CuRh (I41/amd, no. 141) by MACE-MPA-0 (machine-learned potential) -> G_H 64.65 GPa, E_VRH 172.6 GPa, stiffness matrix element C11 215.3 GPa, stiffness matrix element C12 152.6 GPa, stiffness matrix element C13 148.2 GPa, stiffness matrix element C33 241.9 GPa
Ru3NiAl4 (Cmmm), -0.8% uniaxial strain along [001] by GGA-PBEsol -> cell volume per atom 13 Å³/atom